DFT results

Q: What does r2SCAN give for La$_2$Cu$_3$Ga$_4$Sn in P$\bar{4}$m2?
A: The R at λ = 450 nm is 54 %, the R at λ = 550 nm is 55 %, the R at λ = 633 nm is 55 % and the R at λ = 650 nm is 55 %.

Task: estimate the r2SCAN result for La$_2$Cu$_3$AgGe$_4$ in P$\bar{4}$m2.
Answer: R at λ = 450 nm 51 %, R at λ = 550 nm 51 %, R at λ = 633 nm 52 % and R at λ = 650 nm 51 %

Q: What does r2SCAN+rVV10 give for InHf$_2$Te$_4$ in P2/m?
A: The R at λ = 450 nm is 33 %, the R at λ = 550 nm is 34 %, the R at λ = 633 nm is 40 % and the R at λ = 650 nm is 42 %.

Task: estimate the r2SCAN+U result for rock-salt CeO.
Answer: R at λ = 450 nm 55 %, R at λ = 550 nm 45 %, R at λ = 633 nm 58 % and R at λ = 650 nm 61 %

Task: estimate the r2SCAN result for RuPtAl$_2$ in P4/mmm.
Answer: R at λ = 450 nm 42 %, R at λ = 550 nm 47 %, R at λ = 633 nm 49 % and R at λ = 650 nm 48 %

Task: estimate the r2SCAN result for TaV$_4$Fe$_5$ in P4/mmm.
Answer: R at λ = 450 nm 51 %, R at λ = 550 nm 47 %, R at λ = 633 nm 51 % and R at λ = 650 nm 52 %

Q: What does r2SCAN give for MnFeAl$_2$ in Pmmm?
A: The R at λ = 450 nm is 49 %, the R at λ = 550 nm is 48 %, the R at λ = 633 nm is 47 % and the R at λ = 650 nm is 47 %.

Task: estimate the r2SCAN result for Au$_7$GaGe$_2$ in Cmmm.
Answer: R at λ = 450 nm 59 %, R at λ = 550 nm 63 %, R at λ = 633 nm 64 % and R at λ = 650 nm 65 %

Task: estimate the r2SCAN result for Nb2MnRu in Fm-3m.
Answer: R at λ = 450 nm 62 %, R at λ = 550 nm 65 %, R at λ = 633 nm 66 % and R at λ = 650 nm 66 %

Task: estimate the r2SCAN result for Hf$_2$CS MAX phase.
Answer: R at λ = 450 nm 41 %, R at λ = 550 nm 45 %, R at λ = 633 nm 55 % and R at λ = 650 nm 57 %

Task: estimate the r2SCAN result for La$_4$Pd$_2$Ag$_5$ in P2/m.
Answer: R at λ = 450 nm 42 %, R at λ = 550 nm 49 %, R at λ = 633 nm 56 % and R at λ = 650 nm 57 %

Task: estimate the r2SCAN result for CaAu$_9$Bi$_2$ in P6$_3$/mmc.
Answer: R at λ = 450 nm 51 %, R at λ = 550 nm 54 %, R at λ = 633 nm 58 % and R at λ = 650 nm 58 %